Simulation summary

Calculations on Ti4AuZn3 (P4/mmm, No. 123) with PBEsol yield a volume of 15.2 Å³/atom.
Calculations on In3B2Sb3P2 (C2/m, No. 12) with PBEsol (remark: doubtful) yield a density of states within about 0.2 eV of the Fermi level of 0.444 states/eV per atom.
With r2SCAN, we obtain for Ba4TiRuO8 (Cmmm, No. 65) a largest spin moment on one atom of 1.415 μB.
With r2SCAN, we obtain for Ga7PAs4Sb2 (R3m, No. 160) a shear modulus (Hill average) of 42.29 GPa, a Young's modulus (Hill average) of 104.6 GPa, an elastic constant C11 of 127.6 GPa, an elastic constant C12 of 39.24 GPa, an elastic constant C13 of 30.39 GPa and an elastic constant C33 of 140.9 GPa.
Calculations on Nb3Ru4Pt (I4/mmm, No. 139) with HSE06 yield a density of states within about 0.2 eV of the Fermi level of 0.395 states/eV per atom.
With r2SCAN+D3(BJ), we obtain for BiSeBr (P21/m) (on the lattice of BiSeI) an onset of strong absorption (10 per μm) of 2.760 eV, a reflectance at 589 nm of 27.12 %, a refractive index at 589 nm of 3.173, an extinction coefficient at 589 nm of 0.045, a refractive index at 193 nm of 0.314 and an extinction coefficient at 193 nm of 1.638.
With PBEsol, we obtain for V2CrFe9 (P4/mmm) (remark: doubtful: it relaxed to a cell whose proportions differ from the given one's by over 8%) a volume of 10.6 Å³/atom.
With rev-vdW-DF2, we obtain for CuNCO (Pm, No. 6) a longitudinal speed of sound in a polycrystal of 3.757 km/s, a transverse speed of sound in a polycrystal of 1.949 km/s and an elastic Debye temperature of 289.4 K.
Calculations on Hf2TiPd4Bi4 (Pm, No. 6) with r2SCAN yield a density of states within about 0.4 eV of the Fermi level of 0.480 states/eV per atom.
With PET-OMat-S (machine-learned potential), we obtain for TiMoSiC3 (P3m1) (remark: without LO-TO splitting) a highest zone-center phonon frequency of 766 cm-1.
With MEAM (force field), we obtain for Pd7Al3 (C2/m) a shear modulus (Hill average) of 55.49 GPa, a Young's modulus (Hill average) of 150.2 GPa, a Poisson's ratio (Hill average) of 0.353, a longitudinal speed of sound in a polycrystal of 4.962 km/s, a transverse speed of sound in a polycrystal of 2.362 km/s and an elastic Debye temperature of 329.9 K.
Calculations on CoPtCu5 (R3m, No. 160) (-1.2% biaxial strain in the (0001) plane) with PBEsol yield a net magnetic moment of 0.22 μB/atom.
With mTASK, we obtain for ScCrIr6 (P4/mmm, No. 123) (on the lattice of TiCrIr6) a calculated band gap of 0.00 eV.
Calculations on Sb5AlN3As3 (P3m1, No. 156) with PBEsol yield a volume of 19.7 Å³/atom.
Calculations on AuCuS (Cmcm, No. 63) (on the lattice of AgCuS) with r2SCAN (remark: doubtful: the gap is so narrow that the bands may be crossed or inverted) yield a calculated smallest direct gap of 0.565 eV.
Calculations on Hf2Ti2SnS10 (C2/m, No. 12) (at 6 GPa) with r2SCAN+D3(BJ) yield a volume of 18.9 Å³/atom.
Calculations on ordered AlP0.5Sb0.5 (I-42d, No. 122) (-0.8% uniaxial strain along [100]) with MS1 yield a hole mass (harmonic mean over directions) of 0.383 m_e.
Calculations on AgCuHgGeS4 (I-4, No. 82) with r2SCAN+D3(BJ) yield a calculated band gap of 0.34 eV.
Calculations on RbTl3I4 (Cmmm) with r2SCAN (remark: doubtful) yield a hole mass (harmonic mean over directions) of 0.440 m_e.
With HSE06, we obtain for SrReF6 (R-3m, No. 166) (on the lattice of BaReF6) a mean distance to the nearest neighbour of 2.070 Å and a mean distance from the Sr site to its 12 nearest neighbours of 2.871 Å.
With r2SCAN+D3(BJ), we obtain for epsilon-TeI4 a hole mass (harmonic mean over directions) of 1.485 m_e.
With LDA, we obtain for MgTi4Co5 (P4/mmm, No. 123) (remark: doubtful) a density of states within about 0.2 eV of the Fermi level of 0.989 states/eV per atom and a largest spin moment on one atom of 0.000 μB.
Calculations on MoPt3Cu2 (P4/mmm) (+0.5% biaxial strain in the (001) plane) with PBEsol yield a density of states within about 0.2 eV of the Fermi level of 0.603 states/eV per atom, an energy relative to the unstrained cell of 0.536 meV/atom and a mean in-plane stress, positive in tension of 1.326 GPa.
Calculations on RbAgHgTe2 (I-4m2) with r2SCAN yield a mean electron effective mass of 0.11 m_e.
Calculations on ordered Hg0.2Zn0.8S0.6Se0.4 (Imm2, No. 44) with PET-OMat-S (machine-learned potential) yield a volume of 22.8 Å³/atom.
Calculations on Ta2Cr3Fe (R-3m) with LDA yield a density of states within about 0.2 eV of the Fermi level of 1.384 states/eV per atom, a spin polarisation near the Fermi level of 16.47 % and a largest spin moment on one atom of 1.015 μB.
With r2SCAN, we obtain for MgV2O5 (Cmcm, No. 63) (+2.4% uniaxial strain along [001]) a largest spin moment on one atom of 1.025 μB, an energy relative to the unstrained cell of 2.282 meV/atom and a uniaxial stress, positive in tension of 2.582 GPa.
Calculations on Pb2SnCdTe4 (R3m, No. 160) (R3m order with 10% unlike pairs) with PET-OMAD-S (machine-learned potential) yield a volume of 31.1 Å³/atom.
Calculations on Mn3Fe2Ni (P3m1) with AM05 yield a net magnetic moment of 2.51 μB/atom.
Calculations on Pd3Ni3Cd2 (Pmmm) with r2SCAN+rVV10 yield a volume of 14.2 Å³/atom.
With PBEsol, we obtain for Al3BP4 (R3m, No. 160) a mean electron effective mass of 0.35 m_e.
With PET-MAD-S 1.6 (machine-learned potential), we obtain for Hg5ZnSe3Te3 (P3m1) (remark: without LO-TO splitting) a highest zone-center phonon frequency of 210 cm-1.